{"compound": "aminated monoclinic HfO2(001), with 3.8 bridging NH2 and 3.8 bridging OH per nm²", "system": "tricarbonyl(trimethylenemethane)ruthenium adsorbed, 1.06 nm² cell", "method": "transition-state theory on ωB97M-V//r²SCAN+rVV10", "remark": "not checked against measurements; a lower, reacted state exists; the slab has a lower form", "Arrhenius desorption activation energy of the intact molecule at 250 °C [eV]": 0.63, "log10 of the rate coefficient for molecular desorption in s⁻¹ at 150 °C": 9.8, "log10 of the rate coefficient for molecular desorption in s⁻¹ at 250 °C": 11.2, "log10 of the rate coefficient for molecular desorption in s⁻¹ at 350 °C": 12.2, "log10 of the rate coefficient for molecular desorption in s⁻¹ at 450 °C": 12.8}